Computed values

PBEsol on rescaled r2SCAN geometries predicts that a freestanding 0.72-nm-thick (0001)-oriented thin film of hexagonal TaN (P6̄m2, No. 187) (thickness 5 atomic layers, two Ta-terminated surfaces, plus an ordered top-side H adlayer, areal density 6.7 at./nm²) (remark: this method missed its lab check on elements' work functions) has a work function (mean of the top and bottom faces) of 5.00 eV.

RPBE on rescaled r2SCAN geometries gives a freestanding 0.61-nm-diameter nanowire oriented along the [100] direction of orthorhombic RhSi (Pnma, No. 62) (wire stoichiometry Rh₆Si₆, 12 atoms in the 1D unit cell) (remark: this method missed its lab check on elements' work functions) a work function of 4.50 eV.

rev-vdW-DF2 predicts that a layer of H atoms on the Al-terminated (110) facet of D0₂₃-type ZrAl₃ (surface cell area 1.47 nm²) (remark: the surface itself rearranges) has a work function (23.8 per nm²) of 4.89 eV and a mean Bader charge per adsorbate (23.8 per nm²) of -0.75 e.

RPBE on rescaled r2SCAN geometries gives a free-standing 0.71 nm thick (001) film of Ru2Al3 (I4/mmm) (5 atomic layers, both faces Al-terminated and cut 1.26 Å above the next Ru layer) (remark: this method missed its lab check on elements' work functions) a work function of 3.29 eV.

rev-vdW-DF2 gives an adlayer of CuCp on Al/Cu-terminated θ-CuAl2(101) (surface cell area 1.88 nm²) (remark: at best metastable in rev-vdW-DF2) a work function (1.6 per nm²) of 4.03 eV, a mean Bader charge per adsorbate (1.6 per nm²) of -1.33 e, a work function (2.1 per nm²) of 4.07 eV, a mean Bader charge per adsorbate (2.1 per nm²) of -1.18 e, a work function (3.7 per nm²) of 4.37 eV and a mean Bader charge per adsorbate (3.7 per nm²) of -1.06 e.

rev-vdW-DF2 gives CN-covered Al-terminated Ni₂Al₃(101̄1) (surface cell area 1.21 nm²) a work function (0.8 per nm²) of 4.03 eV, a mean Bader charge per adsorbate (0.8 per nm²) of -2.40 e, a work function (4.1 per nm²) of 4.88 eV, a mean Bader charge per adsorbate (4.1 per nm²) of -1.54 e, a work function (5.8 per nm²) of 5.24 eV and a mean Bader charge per adsorbate (5.8 per nm²) of -1.53 e.

RPBE//r2SCAN+rVV10 predicts that rearranged bare C54-TiSi₂(001) carrying 11.5 adsorbed Br per nm² (1.57 nm² surface cell) (remark: a rebuilt layer, which a real surface needn't reach) has a work function of 5.05 eV and a change in work function from the unmodified surface of 0.76 eV.

r2SCAN+rVV10 predicts that the Au(100) surface carrying 11.9 adsorbed hydrogen atoms per nm², with no termination before adsorption (1.34 nm² surface cell) (remark: this method missed its lab check on level shifts) has a work function of 5.30 eV and a change in work function from the unmodified surface of 0.18 eV.

DFT (r2SCAN) predicts that a freestanding 1.48-nm-thick (110)-oriented thin film of cubic OsAl (Pm3̄m, No. 221) (7-layer slab) (remark: this method missed its lab check on elements' work functions) has a work function of 4.88 eV.

rev-vdW-DF2//r2SCAN+rVV10 predicts that the Pd(111) surface carrying 30.5 adsorbed fluorine atoms per nm², with no termination before adsorption (0.79 nm² surface cell) (remark: a rebuilt layer, which a real surface needn't reach; its electronic state is in doubt; r2SCAN+rVV10 missed its lab check on level shifts; r2SCAN+rVV10's magnetism here may be an artefact) has a work function of 6.70 eV and a change in work function from the unmodified surface of 1.20 eV.

RPBE//r2SCAN+rVV10 predicts that the W(110) surface carrying 10.6 adsorbed nitrogen atoms per nm², with no termination before adsorption (0.85 nm² surface cell) (remark: a rebuilt layer, which a real surface needn't reach; r2SCAN+rVV10 missed its lab check on level shifts) has a work function of 4.45 eV and a change in work function from the unmodified surface of -0.19 eV.

RPBE on rescaled r2SCAN geometries gives a freestanding 0.79-nm-diameter nanowire oriented along the [110] direction of cubic TaC (Fm3̄m, No. 225) (wire stoichiometry Ta₇C₇, 14 atoms in the 1D unit cell) (remark: this method missed its lab check on elements' work functions) a work function of 4.24 eV.

RPBE//r2SCAN+rVV10 predicts that initially bare Mo(100), after adsorbing 1.3 Br per nm² (0.79 nm² cell) (remark: a rebuilt layer, which a real surface needn't reach; r2SCAN+rVV10 missed its lab check on level shifts; r2SCAN+rVV10's magnetism here may be an artefact) has a work function of 3.89 eV and a change in work function from the unmodified surface of -0.02 eV.

rev-vdW-DF2//r2SCAN+rVV10 gives the Ir(100) surface carrying 0.9 adsorbed oxygen atoms per nm², with no termination before adsorption (1.18 nm² surface cell) (remark: r2SCAN+rVV10 missed its lab check on level shifts) a work function of 5.87 eV and a change in work function from the unmodified surface of 0.07 eV.

RPBE on rescaled r2SCAN geometries gives a free-standing 1.14 nm thick (001) film of TaP (I41md) (8 atomic layers, unlike faces with the top one Ta-terminated, with 9 O atoms/nm² adsorbed in an ordered layer on the top face) (remark: this method missed its lab check on elements' work functions) a work function (mean of the top and bottom faces) of 5.22 eV.

RPBE//r2SCAN+rVV10 predicts that the Nb(110) surface carrying 3.3 adsorbed oxygen atoms per nm², with no termination before adsorption (0.92 nm² surface cell) (remark: r2SCAN+rVV10 missed its lab check on level shifts) has a work function of 4.13 eV and a change in work function from the unmodified surface of -0.25 eV.